Simulation summary

| Compound | Symmetry | System | Functional | Remark | Result |
|---|---|---|---|---|---|
| CrZrSi | Pnma | (101) surface plane, ZrSi-terminated, with Zr beneath | r2SCAN meta-GGA | - | magnetization integrated within the sphere around each topmost Cr atom 3.24 μB |
| orthorhombic CrLaO3 | - | (001) surface plane, terminated by 2 O, with O beneath | r2SCAN+U | - | magnetization integrated within the sphere around each topmost Cr atom 2.26 μB |
| CrTe3 | P21/c | (100) surface plane, Te-terminated, with 2 Te beneath | r2SCAN+rVV10 | - | magnetization integrated within the sphere around each topmost Cr atom 3.12 μB |
| ErNi4Au | F-43m | (100) surface, ending in half a plane of Au over 2 Ni | r2SCAN meta-GGA | 4f moments left out | magnetization integrated within the sphere around each topmost Ni atom 0.53 μB |
| Mn3SbTe3 | P63/m | (0001) surface plane, Mn3SbTe3-terminated, with Mn3SbTe3 beneath | r2SCAN+rVV10 | - | magnetization integrated within the sphere around each topmost Mn atom 4.18 μB; magnetization integrated within the sphere around each topmost Sb atom 0.47 μB |
| MnCu6La4S10 | P-1 | (01-1) surface plane, Cu-terminated, with S beneath | r2SCAN meta-GGA | - | magnetization integrated within the sphere around each topmost Mn atom 4.25 μB |
| PtFe8 | I4/mmm | (310) surface plane, terminated by 3 Fe, with Fe2Pt beneath | r2SCAN meta-GGA | - | magnetization integrated within the sphere around each topmost Fe atom 3.17 μB; magnetization integrated within the sphere around each topmost Pt atom 0.45 μB |
| Fe10Si | C2/m | (51-1) surface plane, Fe10Si-terminated, with Fe10Si beneath | r2SCAN meta-GGA | - | magnetization integrated within the sphere around each topmost Fe atom 2.88 μB |
| V2In2O7 | Cm | (010) surface plane, In-terminated, with 2 O beneath | r2SCAN+U | - | magnetization integrated within the sphere around each topmost V atom 0.01 μB |
| Ba2YbB2O6Cl | P21/m | (10-1) surface plane, terminated by Ba (out of BaO), with O, O (out of BaO) and B beneath | r2SCAN meta-GGA | - | magnetization integrated within the sphere around each topmost Yb atom 0.90 μB |
| FePO4 | Cmcm | (010) surface, ending in half a plane of Fe over 2 O | r2SCAN+U | - | magnetization integrated within the sphere around each topmost Fe atom 3.83 μB |
| WO5P | Pna21 | (100) surface plane, O-terminated, with P beneath | r2SCAN+U | - | magnetization integrated within the sphere around each topmost W atom 0.42 μB |
| AlMnCrV | F-43m | (110) surface plane, AlMnCrV-terminated, with AlMnCrV beneath | r2SCAN meta-GGA | - | magnetization integrated within the sphere around each topmost V atom 1.96 μB; magnetization integrated within the sphere around each topmost Cr atom 3.17 μB; magnetization integrated within the sphere around each topmost Mn atom 3.52 μB |
| RhTi5Sb2 | I4/mcm | (100) surface plane, Ti-terminated, with Sb beneath | r2SCAN meta-GGA | - | magnetization integrated within the sphere around each topmost Ti atom 0.58 μB |
| Y3CeS6 | P21/m | (30-1) surface plane, S-terminated, with 2 S beneath | r2SCAN meta-GGA | - | magnetization integrated within the sphere around each topmost Ce atom 0.98 μB |
| Os6La4O19 | I23 | (100) surface plane, terminated by 2 O, with O beneath | r2SCAN meta-GGA | - | magnetization integrated within the sphere around each topmost Os atom 0.38 μB |